formula & case & method & remark & Zn 1s binding energy shift in the initial-state approximation, relative to the Zn mean in the pristine film [eV] \\
\hline
amorphous InGaZnO4 of low density (4.75 g/cm³) & Zn atom (neighbours O at 1.87, 1.94, 2.00 and 2.11 Å; nearest metal Ga at 2.88 Å), defect-free, quenched sample 3 & DFT-r2SCAN & not checked against measurements; a learned potential made the glass & 0.01 \\